DFT results

Task: estimate the PBEsol result for the (110) surface plane of MgZnO2 (space group P4/mmm, No. 123) (10.5 Å film).
Answer: surface energy γ 1.08 J/m^2

Task: estimate the PBE result for the (110) surface plane of HfZrCN (space group P4/mmm, No. 123) (9.2 Å film).
Answer: surface energy γ 1.45 J/m^2

Task: estimate the PBE result for the (110) surface plane of altaite (PbTe) (11.6 Å film).
Answer: surface energy γ 0.34 J/m^2

Task: estimate the MACE-MPA-0+D3(BJ) (machine-learned potential) result for the (001) surface of BiGaO3 (space group C2/m) (6.9 Å film).
Answer: surface energy γ 0.68 J/m^2

Task: estimate the PBE result for the (010) surface of HfZr2CN2 (space group Imm2) (9.2 Å film).
Answer: surface energy γ 1.43 J/m^2

Task: estimate the PET-OMat-S (machine-learned potential) result for the (10-10) surface of ScInN2 (space group R-3m) (4.7 Å film).
Answer: surface energy γ 2.12 J/m^2

Q: What does PBE give for the (100) surface of ZrO2 (space group P42/nmc) (14.3 Å film) (remark: doubtful: it includes the strain energy of another functional's geometry)?
A: The surface energy γ is 1.07 J/m^2.
As measured, ZrO2 (tetragonal, P42/nmc) has a mean surface energy of 0.9 J/m² (nanostructure, surface enthalpy, nanocrystalline samples, area from XRD crystallite size, oxide melt solution calorimetry).

Q: What does PET-MAD-S 1.6 (machine-learned potential) give for the (010) surface plane of Ga3AlN3P (space group Cm, No. 8) (8.3 Å film)?
A: The surface energy γ is 0.92 J/m^2.

Q: What does PBEsol give for the (11-20) surface plane of alpha-Tl (10.3 Å film)?
A: The surface energy γ is 0.43 J/m^2.
As measured, Tl (phase not stated) has a mean surface energy of 0.56 J/m² (553 K).

Q: What does SevenNet-l3i5 (machine-learned potential) give for the (11-20) surface of FeCoSi4 (space group R-3m) (7.6 Å film)?
A: The surface energy γ is 1.71 J/m^2.

Task: estimate the PBEsol result for the (11-20) surface of CaCdGeP2 (space group P63mc) (5.9 Å film).
Answer: surface energy γ 0.73 J/m^2

Task: estimate the LDA result for the (100) surface plane of TaRe (space group Cmmm, No. 65) (7.9 Å film).
Answer: surface energy γ 3.91 J/m^2